ωB97M-V/SMD//B3LYP-D4 with no outer waters run on aqueous [NbO(C3H2O4)(C3H3O4)(H2O)2], distorted pentagonal bipyramidal, singlet, ligand bound by 4 carboxyl O, protonated at carboxyl O; ligand, in any protonation state: malonate finished: intrinsic atomic orbital (IAO) charge of the Nb atom = 1.82 e, total IAO charge on coordinated C3H2O4 = -1.14 e, total IAO charge on coordinated C3H3O4 = -0.41 e, mean IAO charge of the aqua ligands = 0.15 e, oxo ligand charge (IAO) = -0.58 e, intrinsic atomic orbital (IAO) charge of the most positive hydrogen = 0.447 e